We ran DFT (PBEsol) on MnNi2Zn in No. 47 (applied [010]–[100] shear of +1.5%) and found that its density of states within about 0.2 eV of the Fermi level is 0.418 states/eV per atom, its mean Fermi velocity is 4.693 10⁵ m/s, its spin polarisation near the Fermi level is 6.48 %, its largest spin moment on one atom is 3.558 μB, its energy relative to the unstrained cell is 1.074 meV/atom and its shear stress is 1.962 GPa.
When PtTe2 in P-3m1 is calculated with DFT-LDA, the density of states within about 0.2 eV of the Fermi level is 0.414 states/eV per atom and the mean Fermi velocity is 6.087 10⁵ m/s.